Calculated properties

Calculations on an O vacancy with added H and F near the interface of GeO2 on Ge(001) (0.4 Å into the amorphous GeO2 from interface 1) with DFT-HSE06 (remark: one site in one model; not checked against measurements) yield a passivation reaction energy (negative if exothermic) exchanging atoms with H2 molecules and F2 molecules (Fermi level at mid-gap of Ge) of -3.88 eV and a passivation reaction energy (negative if exothermic) from HF (Fermi level at mid-gap of Ge) of -0.97 eV.